Calculated properties

ScSbO4 (space group I-4m2)
functional: r2SCAN
B0: 163 GPa

Sc2TaB6 (space group P6/mmm)
functional: r2SCAN
B0: 237 GPa

Ca5Y2Te7 (space group I4/mmm)
functional: r2SCAN+rVV10
B0: 48 GPa

Sc4Os6AlSi (space group P-3m1)
functional: r2SCAN
B0: 205 GPa

MoO2F (space group P4/mmm)
functional: r2SCAN+rVV10
B0: 186 GPa

Al3Te5 (space group Pmma)
functional: r2SCAN
B0: 24 GPa

MgIn2S4 (space group Imma)
functional: r2SCAN+rVV10
B0: 77 GPa

CaPtSn (space group F-43m)
functional: r2SCAN
B0: 77 GPa

MgCu2HgSn2 (space group P-4m2)
functional: r2SCAN
B0: 73 GPa

MgGe2B12 (space group C2/m)
functional: r2SCAN+rVV10
B0: 167 GPa

Li2MgTa2Nb2O8 (space group Pm)
functional: r2SCAN
B0: 176 GPa

CsCuF3 (space group I4/mcm)
functional: r2SCAN+U
B0: 38 GPa

Mo2Te3Se (space group Pm)
functional: r2SCAN+rVV10
B0: 40 GPa

Sc2HfN3 (space group Immm)
functional: r2SCAN
B0: 236 GPa

PtSi2S6 (space group P-31m)
functional: r2SCAN+rVV10
B0: 46 GPa

KAgV2Te2O12 (space group Cc)
functional: r2SCAN+U
B0: 107 GPa

BiCd2SbI4 (space group P2/m)
functional: r2SCAN+rVV10
B0: 19 GPa

BaSn2Te3 (space group P-3m1)
functional: r2SCAN+rVV10
B0: 41 GPa

LiBO2 (space group Pna21)
functional: r2SCAN
B0: 169 GPa

DyCoO3 (space group R-3c)
functional: r2SCAN
B0: 226 GPa

CoSbSe (space group Pbca)
functional: r2SCAN
B0: 112 GPa

Pt5SiSb (space group P4/mmm)
functional: r2SCAN
B0: 211 GPa

Ni9In7Se4 (space group R-3m)
functional: r2SCAN+rVV10
B0: 98 GPa

Er3AsSeS (space group Imm2)
functional: r2SCAN+rVV10
B0: 97 GPa

CsIn2SbAs (space group Pmmn)
functional: PBEsol
B0: 21 GPa

Ta2VIr3Ge3 (space group Imm2)
functional: r2SCAN
B0: 210 GPa

LiCu2Ge (space group Fm-3m)
functional: r2SCAN
B0: 103 GPa

Li2LaAlS4 (space group I-42m)
functional: r2SCAN
B0: 61 GPa

Sc2MoTc3 (space group P6_3/mmc)
functional: LDA
B0: 208 GPa

delafossite PrCuO2
functional: r2SCAN+rVV10
B0: 117 GPa

W3B2C2 (space group P6_3/mmc)
functional: r2SCAN
B0: 371 GPa

Y3N2 (space group R-3m)
functional: r2SCAN+D4
B0: 102 GPa